Calculated properties

r2SCAN predicts that the (10-17) surface of ScNi4As2 (R-3m) (no spin) has a surface energy of 1.29 J/m².
r²SCAN+rVV10 gives a (21-30) slab of YGa₃Te₆ (P-31c) a surface energy of 0.39 J/m².